Computed values

[HSE06 + one-dimensional multiphonon theory] zinc-blende GaAs (space group F-43m), Ga on As's site next to interstitial H, net spin 1 μB at charge 0 and 0 μB at charge -1 (remark: from an extrapolated curve; other routes probably dominate; such values missed their lab check badly, and real capture can be far faster): σp(T = 300 K) for direct multiphonon capture of a hole at a defect of charge -1 = 6.3e-15 cm², σp(T = 150 K) for direct multiphonon capture of a hole at a defect of charge -1 = 1.8e-15 cm², σp(T = 450 K) for direct multiphonon capture of a hole at a defect of charge -1 = 1.3e-14 cm², direct multiphonon hole capture coefficient at 300 K for the defect in charge state -1 = 9.7e-08 cm³/s, Ea(σp) near 300 K, q = -1 before capture = 0.05 eV